{"compound": "Nb(cyclo[CCHCHCHCH]) adsorbed on Si-terminated NbSi2(10-12) precovered with 15.6 Si per nm²", "system": "1.53 nm² cell", "method": "rev-vdW-DF2", "remark": "the surface itself rearranges; the layer rearranges into a lower form than its reference; the layer has a lower arrangement that the search missed; the layer is metastable", "net atoms-in-molecules (AIM) charge of the adsorbate [e]": -0.03, "change in work function due to adsorption [eV]": -0.43, "highest harmonic wavenumber of the adsorbate [1/cm]": 3147}
{"compound": "otherwise clean GaP(110)", "system": "reaction Al(CH3)2* → AlCH3* + CH3* (decomposition of an adsorbed fragment; the group's CH3 moves to a surface Ga atom that is bonded to its site, and its Al atom bonds to a surface P atom that is two bonds from its site) at two bonded surface atoms (Ga-CH3 and P-Al(CH3)2), 1.25 nm² cell", "method": "transition-state theory on r2SCAN+rVV10", "remark": "this method missed its lab check on barriers; the surface rearranged as it relaxed", "lg k (k in s⁻¹) from the initial state at 400 °C": 9.7, "lg k (k in s⁻¹) from the initial state at 550 °C": 10.2, "lg k (k in s⁻¹) from the initial state at 700 °C": 10.6}